Computed values

According to PBEsol, a (11-20)-oriented surface of hexagonal TaAl [P6_3/mmc, No. 194] (thickness t = 8.7 Å) (remark: doubtful) has an electronic density of states near the Fermi level (within about 0.2 eV) of 0.740 states/eV per atom.
At the HSE06 level, cubic barium zirconium oxide [Pm-3m, No. 221] shows a B0 of 165 GPa.
At the r²SCAN+SOC level, a neutral Pt vacancy (next to 5 Mg and 3 Zr) in Mg2ZrPt3 [P-3m1] (36-atom cell, from the pure elements) (remark: doubtful: it includes the strain energy of another functional's geometry) shows a defect formation energy of 1.53 eV.
According to r²SCAN+D4, the point defect S_{As} (next to 2 B) in orthorhombic In2GaBAs4 [Pmm2, No. 25] (1/16 substitution) has a ΔE_sub of -0.84 eV.
At the PBEsol level, a (010)-oriented surface of monoclinic Ga2AlAs3 [Cc, No. 9] (thickness t = 3.5 Å) shows an ionization potential of 5.42 eV.
According to PBEsol, the point defect Hf_{Ta} in rhombohedral Ta2Nb2CrC5 [R-3m, No. 166] (1/8 substitution) has a ΔE_sub of -0.65 eV.
According to rev-vdW-DF2, the point defect Ge_{As} in trigonal Bi4As2Se3 [P-3m1, No. 164] (1/8 substitution) has a theoretical highest occupied to lowest unoccupied eigenvalue gap of 0.000 eV.
At the PBEsol level, the point defect La_{Ba} in tetragonal BaCrS2 [P4/nmm, No. 129] (1/8 substitution) (remark: doubtful) shows a total magnetic moment per cell of 0.372 Bohr magnetons and a maximum atom-resolved spin moment of 3.199 Bohr magnetons.
According to HSE06, the point defect Hf_{V} (next to 4 Ti and 4 V) in cubic TiV2Ir [F-43m, No. 216] (1/16 substitution) has a ΔE_sub of 1.15 eV.
At the r²SCAN level, SrSeO3 [P21/m] shows a theoretical direct gap Eg,dir of 4.165 eV.
According to r²SCAN, orthorhombic ZnVO3 [Pnma, No. 62] has an electronic density of states near the Fermi level (within about 0.4 eV) of 0.211 states/eV per atom, a spin polarization P close to the Fermi level of 99.82 % and a maximum atom-resolved spin moment of 0.895 Bohr magnetons.
According to HSE06, a (11-20)-oriented surface of trigonal GaBAs2 [P3m1, No. 156] (thickness t = 11.0 Å) has a mean distance to the closest neighbouring atom of 2.153 Å, a geometric slab thickness excluding atomic radii of 10.08 Å and a smallest interatomic separation of 2.022 Å.